Computed values

1. an interstitial O2 molecule in amorphous InGaZnO4, at a site beside a void where it rests at charge 0 as a triplet O2 molecule, with O bonded to Zn at 2.47 Å, and O bonded to In at 2.52 Å, In at 2.59 Å: r²SCAN (remark: a learned potential made the glass; not checked against measurements, and a related check on crystals missed; one site in one model) U_eff 0.33 eV
2. a free-standing (001) film of 6 cation layers cut from polar orthorhombic (Pca21) HfO2, polar axis c, with 1 × (OH⁻ added on the positive face and H⁺ added on the negative face) per 26 Å² cell: HSE06 on r²SCAN+rVV10 geometries (remark: not checked against measurements; sensitive to the arrangement of H; the k-mesh can miss a band edge) ionization energy (IE) of the surface toward which the polarization points 7.30 eV, ionization energy (IE) at the face with negative polarization charge 7.13 eV, electron affinity (EA) on the face with positive polarisation charge 2.28 eV, electron affinity χ of the negatively poled surface 2.11 eV, computed Eg (counting any surface states) 5.02 eV
3. amorphous SiO₂ surface with OH at an areal density of 4.1 nm⁻², C atom (in a molecule with no bond to the surface; bonded to 3 H and N; one of 4 alike) of intact adsorbed SiMe2(NMe2)2, adsorption density 0.69 nm⁻²: r²SCAN+rVV10 (remark: one small patch, and a learned potential made the glass; the surface is metastable, as it has a lower form) smallest bond length d(C–H) 1.09 angstrom, longest C–H bond 1.10 angstrom, C-N bond distance 1.47 angstrom, height above the topmost non-hydrogen atom of the adsorbate-free surface 1.9 angstrom
4. (10-10) face of AlN with one F adsorbed on each topmost Al site and one H on each topmost N site, etch step *NH + HBr(g) → Br (on 1 Al) + *NH-H (HBr splitting its H-Br bond), cell area 0.93 nm²: r²SCAN+rVV10 (remark: charges from the smooth valence density) QTAIM charge of the reacting Al atom in the transition state 2.44 e, QTAIM charge of the reacting N atom in the transition state -1.93 e, QTAIM charge of the reacting Br atom in the transition state -0.61 e, QTAIM charge of the reacting H atom in the transition state 0.41 e
5. the reaction EtCpH* → (EtCp)* + H* on Co(0001), EtCpH: 1-ethylcyclopentadiene: harmonic transition-state theory on RPBE//rev-vdW-DF2 (remark: the reactant is unbound in this method, so this means little) log₁₀ of the forward rate constant kf (s⁻¹) at 200 °C 11.4, log₁₀ of the forward rate constant kf (s⁻¹) at 300 °C 11.7, log₁₀ of the forward rate constant kf (s⁻¹) at 400 °C 12.0
6. dissociative attachment of a free electron to AsFBr (gas phase, products AsF⁻ and Br): ωB97M-V//ωB97X-D3(BJ) (remark: not checked against measurements) 0 K thermochemical limit for the reaction 1.64 eV
7. CH₃C(CH₂)OH* → CH₃C(CH)OH* + H* on Mo(110): optB88-vdW//rev-vdW-DF2 (remark: the same calculation in rev-vdW-DF2 missed its lab check) barrier height from the adsorbed reactant to the transition state 0.45 eV, Ea,app (from the gas-phase reactant) -1.37 eV
8. ruthenium (0001) bearing a complete H adlayer in the fcc positions, C atom (bonded to 3 H and C) of intact adsorbed BuNH2, adsorption density 0.99 nm⁻²: RPBE ΔSCF on r²SCAN+rVV10 geometries (remark: not checked against measurements; the hole is probably overscreened in this small cell) core-level C 1s binding-energy shift (relative to C bonded to 3 H and C in gaseous BuNH2, after adding the adsorbate-free surface's work function) -0.55 eV
9. amorphous In-Ga-Zn-O (In:Ga:Zn = 2:1:2), O atom (bonded to 3 In; 2.83 Å from the defect) at interstitial H (charge -1; as a hydroxyl; nearest metals In at 2.6 Å, Zn at 2.7 Å, In at 2.7 Å, In at 2.7 Å and In at 2.8 Å): HSE06 on r²SCAN geometries (remark: such values missed their lab check; a learned potential made the glass; it may ionize in a larger cell; metals trap two of the electrons, and in HSE06 such forms are almost never as stable as charge +1; includes a lasting rearrangement of the glass) ¹⁷O QCC (C_Q) 4.72 MHz
10. gaseous CF3CH=CHF, name: (E)-1,3,3,3-tetrafluoropropene: r²SCAN-D4//ωB97X-D3(BJ) AIE 10.52 eV
11. hafnon (HfSiO₄), P_{O}: DD-RSH-CAM (remark: this method missed its lab check) ε(0/+) − Ev 4.52 eV, Ec − ε(0/+) 4.34 eV, ε(−/0) − Ev 5.16 eV, Ec − ε(−/0) 3.70 eV
12. O6 Pb2 Ti1 Zr1 (R3m, No. 160), Moᵢ: r²SCAN with HSE06 band edges (remark: a lower state may be missing; less sure for a partly filled d or f shell; an unsure finite-size correction; a charge may not be stable; the host's gap is unsure) ε(5+/6+) − Ev 1.72 eV, Ec − ε(5+/6+) 2.16 eV
13. gaseous TiCl3I⁻, doublet, anion of: trichloroiodotitanium: ωB97X-D3(BJ) Hirshfeld charge on Ti 0.22 e, Hirshfeld charge per Cl atom -0.31 e, Hirshfeld charge on I -0.32 e, Ti Hirshfeld spin population 0.90, Hirshfeld spin population ρ_spin of each Cl 0.03, I Hirshfeld spin population 0.03
14. HfO₂:Sc (Pca2₁, 6.25% cation-site substitution, 1.56% of O sites vacant for charge balance), fully relaxed (zero stress), one Hf₃₀Sc₂O₆₃ SQS realization, single ferroelectric domain, Voigt axes 1 ∥ long lattice vector and 3 ∥ P counted from fluorite: HSE (remark: not checked against measurements) piezoelectric constant e33 -1.15 C/m², piezoelectric constant e31 -1.65 C/m², piezoelectric constant e32 -1.30 C/m², piezoelectric constant e15 -0.27 C/m², piezoelectric constant e24 0.52 C/m²
15. Si(100)-(2×1) with two Cl atoms per dimer, one at each end, Hf atom (in Br3Hf; bonded to 3 Br, and to Cl of the surface) of reacted HfBr4 (split into Br3ClHf (with Cl from the slab, with no bond to the surface) and Br (on Si)), adsorption density 0.85 nm⁻²: r²SCAN+rVV10 (remark: other products may be lower) Hf-Br bond distance 2.45 angstrom, adsorbate–substrate bond distance d(Hf–Cl) 2.30 angstrom, height above the topmost non-hydrogen atom of the adsorbate-free surface 3.7 angstrom
16. gaseous MoOCl(NEt2), name: chloro(diethylamido)oxomolybdenum: PBE0-D3(BJ)//ωB97X-D3(BJ) (remark: not checked against measurements) anion vertical electron detachment energy (VEDE) 1.27 eV